First-principles data

DFT-PBEsol run on YTaO4 (#4), (001)-plane biaxial strain: -2% finished: distance from Ta to its farthest first-shell neighbor = 2.107 Å, ε_⊥ (normal to the (001) plane) = 1.971 %